DFT results

CsKPdH4 (I-4m2) | DFT-r2SCAN | electron mass (in the ab plane): 0.60 m_e | electron mass (along c): 2.8 m_e
yttrium chromate(V) (I4_122) | r2SCAN+U | electron mass (in the ab plane): 7.0 m_e | electron mass (along c): 2.3 m_e
BiSb3Te6 (R3m) | r2SCAN+rVV10 | electron mass (in the ab plane): 0.15 m_e | electron mass (along c): 0.46 m_e
Cu2FeInS4 (I-42m) | DFT-r2SCAN | electron mass (in the ab plane): 2.2 m_e | electron mass (along c): 7.0 m_e
Rb4La3CeO8 (R-3m) | r2SCAN+U | electron mass (in the ab plane): 0.76 m_e | electron mass (along c): 0.66 m_e
AgMn2InSe4 (I-42m) | r2SCAN+rVV10 | electron mass (in the ab plane): 0.24 m_e | electron mass (along c): 0.29 m_e
Si2Te3S (Cm) | r2SCAN+rVV10 | electron mass (at 2° from a): 0.37 m_e | electron mass (at 2° from the normal to the ab plane): 0.57 m_e | electron mass (along b): 0.84 m_e
CaMg3Si4O12 (C2) | DFT-r2SCAN | electron mass (along c): 0.45 m_e | electron mass (along b): 0.48 m_e | electron mass (normal to the bc plane): 0.49 m_e
SrMoON2 (Pmc21) | DFT-r2SCAN | electron mass (along a): 0.40 m_e | electron mass (along c): 0.94 m_e | electron mass (along b): 5.1 m_e
C8H12CuN2O8S2 (P2_1/c) | r2SCAN+rVV10 | electron mass (at 2° from a): 17 m_e | electron mass (along b): 19 m_e
RbNiCr2O8 (P-3) | r2SCAN+U | electron mass (in the ab plane): 6.7 m_e
ZnAlON (Pca2_1) | DFT-r2SCAN | electron mass (along b): 0.30 m_e | electron mass (along a): 0.32 m_e | electron mass (along c): 0.33 m_e
Na2HfGeSe4 (P2/m) | DFT-r2SCAN | electron mass (along b): 0.24 m_e | electron mass (along [101]): 1.1 m_e
LiSrPdF6 (C2) | DFT-r2SCAN | electron mass (at 12° from [101]): 6.4 m_e | electron mass (at 11° from [10−1]): 12 m_e | electron mass (along b): 26 m_e
CaY2VO6 (P1) | r2SCAN+U | electron mass (at 20° from the normal to the ab plane): 8.2 m_e | electron mass (at 10° from [110]): 24 m_e | electron mass (at 21° from [1−10]): 39 m_e
Cs2BaTa2O7 (I4/mmm) | DFT-r2SCAN | electron mass (in the ab plane): 0.32 m_e
Fr4ZrSe4 (I-42m) | r2SCAN+rVV10 | electron mass (in the ab plane): 0.44 m_e | electron mass (along c): 0.48 m_e
KSrMnBr5 (C2/c) | r2SCAN+U+rVV10 | electron mass (along b): 0.37 m_e | electron mass (at 11° from the normal to the bc plane): 0.38 m_e | electron mass (at 11° from c): 0.41 m_e
FeSn(PO4)2 (P2_1/m) | r2SCAN+U | electron mass (along b): 0.43 m_e | electron mass (at 15° from c): 0.75 m_e | electron mass (at 15° from the normal to the bc plane): 0.84 m_e
CaMg14VO16 (Pmmm) | r2SCAN+U | electron mass (along b): 0.37 m_e | electron mass (along a): 0.37 m_e | electron mass (along c): 0.38 m_e
AgGa(SeO4)2 (P-3) | DFT-r2SCAN | electron mass (in the ab plane): 0.44 m_e | electron mass (along c): 0.45 m_e
C16H22La2O14P4 (P-1) | r2SCAN+rVV10 | electron mass (at 2° from a): 1.5 m_e | electron mass (at 14° from b): 18 m_e
SrGa2Cl8 (P2/c) | r2SCAN+rVV10 | electron mass (along c): 0.45 m_e | electron mass (along b): 0.52 m_e | electron mass (normal to the bc plane): 1.2 m_e
C12H20Cl2ORuS (P-1) | r2SCAN+rVV10 | electron mass (at 19° from a): 2.7 m_e | electron mass (at 12° from [01−1]): 10 m_e | electron mass (at 10° from [111]): 41 m_e